DFT results

Calculations on gaseous Ge(NCO)4⁻ (doublet, anion of: tetrakis(isocyanato)germane) with ωB97X-D3(BJ) yield a Hirshfeld charge on the Ge atom of 0.53 e, a least positive Hirshfeld charge on one isocyanato ligand of -0.43 e, a most positive Hirshfeld charge on one isocyanato ligand of -0.34 e, a Hirshfeld spin population on the Ge atom of 0.51, a lowest Hirshfeld spin population on one isocyanato ligand of 0.04 and a highest Hirshfeld spin population on one isocyanato ligand of 0.21.
Calculations on gaseous GeCl3(OtBu) (name: (tert-butoxy)trichlorogermane) with ωB97X-D3(BJ) yield a Hirshfeld charge on the Ge atom of 0.48 e, a Hirshfeld charge on each Cl atom of -0.12 e and a Hirshfeld charge on the tert-butoxo ligand of -0.11 e.
With ωB97X-D3(BJ), we obtain for gaseous Ge(iPr)Cl3 (name: trichloro(isopropyl)germane) a Hirshfeld charge on the Ge atom of 0.42 e, a Hirshfeld charge on the isopropyl ligand of 0.02 e and a Hirshfeld charge on each Cl atom of -0.14 e.
Calculations on gaseous GeH2(py)⁻ (doublet, anion of: dihydrido(pyridine)germanium) with ωB97X-D3(BJ) yield a Hirshfeld charge on the Ge atom of -0.16 e, a Hirshfeld charge on each lone H on the central Ge of -0.16 e, a Hirshfeld charge on the pyridine ligand of -0.53 e, a Hirshfeld spin population on the Ge atom of 0.01, a Hirshfeld spin population on each lone H on the central Ge of 0.01 and a Hirshfeld spin population on the pyridine ligand of 0.98.
Calculations on gaseous GeCl2(NHMe2)⁻ (doublet, in loosely held pieces, anion of: dichloro(dimethylamine)germanium) with ωB97X-D3(BJ) yield a Hirshfeld charge on the Ge atom of -0.04 e, a least positive Hirshfeld charge on one Cl atom of -0.69 e, a most positive Hirshfeld charge on one Cl atom of -0.33 e, a Hirshfeld spin population on the Ge atom of 0.83, a lowest Hirshfeld spin population on one Cl atom of 0.00 and a highest Hirshfeld spin population on one Cl atom of 0.07.
With ωB97X-D3(BJ), we obtain for gaseous GeF3(OH)⁺ (doublet, cation of: trifluoro(hydroxy)germane) a Hirshfeld charge on the Ge atom of 0.92 e, a Hirshfeld charge on each F atom of -0.11 e, a Hirshfeld charge on the hydroxo ligand of 0.43 e, a Hirshfeld spin population on the Ge atom of 0.02, a Hirshfeld spin population on each F atom of 0.00 and a Hirshfeld spin population on the hydroxo ligand of 0.96.
Calculations on gaseous GeI2⁺ (doublet, cation of: diiodogermylene) with ωB97X-D3(BJ) yield a Hirshfeld charge on the Ge atom of 0.50 e, a Hirshfeld charge on each I atom of 0.25 e, a Hirshfeld spin population on the Ge atom of 0.45 and a Hirshfeld spin population on each I atom of 0.27.
With ωB97X-D3(BJ), we obtain for gaseous GeMe2(NH2)⁺ (singlet, cation of: amidodimethylgermanium) a Hirshfeld charge on the Ge atom of 0.70 e, a Hirshfeld charge on each methyl ligand of 0.11 e and a Hirshfeld charge on the amido ligand of 0.09 e.
With ωB97X-D3(BJ), we obtain for gaseous GeMeI⁺ (doublet, cation of: iodo(methyl)germanium) a Hirshfeld charge on the Ge atom of 0.61 e, a Hirshfeld charge on the methyl ligand of 0.16 e, a Hirshfeld charge on the I atom of 0.24 e, a Hirshfeld spin population on the Ge atom of 0.56, a Hirshfeld spin population on the methyl ligand of 0.21 and a Hirshfeld spin population on the I atom of 0.23.
Calculations on gaseous Ge(OH)(dmap) (name: (1-dimethylamino-2-propoxo)(hydroxo)germanium) with ωB97X-D3(BJ) yield a Hirshfeld charge on the Ge atom of 0.23 e, a Hirshfeld charge on the hydroxo ligand of -0.23 e and a Hirshfeld charge on the 1-dimethylamino-2-propoxo ligand of 0.01 e.
Calculations on gaseous GeCl(NH2)⁺ (doublet, cation of: amidochlorogermanium) with ωB97X-D3(BJ) yield a Hirshfeld charge on the Ge atom of 0.76 e, a Hirshfeld charge on the Cl atom of 0.09 e, a Hirshfeld charge on the amido ligand of 0.15 e, a Hirshfeld spin population on the Ge atom of 0.67, a Hirshfeld spin population on the Cl atom of 0.21 and a Hirshfeld spin population on the amido ligand of 0.12.
Calculations on gaseous GeMe2(vinyl)⁻ (singlet, anion of: dimethyl(vinyl)germanium) with ωB97X-D3(BJ) yield a Hirshfeld charge on the Ge atom of -0.12 e, a Hirshfeld charge on each methyl ligand of -0.26 e and a Hirshfeld charge on the vinyl ligand of -0.35 e.
With ωB97X-D3(BJ), we obtain for gaseous GeCl2(thf)⁻ (doublet, in loosely held pieces, anion of: dichloro(tetrahydrofuran)germanium) a Hirshfeld charge on the Ge atom of -0.14 e, a Hirshfeld charge on each Cl atom of -0.35 e, a Hirshfeld spin population on the Ge atom of 0.80 and a Hirshfeld spin population on each Cl atom of 0.07.
With ωB97X-D3(BJ), we obtain for gaseous GeCl3(OCH2CF3)⁻ (doublet, anion of: trichloro(2,2,2-trifluoroethoxy)germane) a Hirshfeld charge on the Ge atom of 0.30 e, a least positive Hirshfeld charge on one Cl atom of -0.34 e, a most positive Hirshfeld charge on one Cl atom of -0.26 e, a Hirshfeld charge on the 2,2,2-trifluoroethoxo ligand of -0.37 e, a Hirshfeld spin population on the Ge atom of 0.43 and a lowest Hirshfeld spin population on one Cl atom of 0.09.
With ωB97X-D3(BJ), we obtain for gaseous Ge(OH) (name: hydroxogermanium) a Hirshfeld charge on the Ge atom of 0.18 e, a Hirshfeld charge on the hydroxo ligand of -0.18 e, a Hirshfeld spin population on the Ge atom of 0.93 and a Hirshfeld spin population on the hydroxo ligand of 0.07.
Calculations on gaseous GeMe3(OAc) (name: (acetato)trimethylgermane) with ωB97X-D3(BJ) yield a Hirshfeld charge on the Ge atom of 0.48 e, a Hirshfeld charge on each methyl ligand of -0.08 e and a Hirshfeld charge on the acetato ligand of -0.27 e.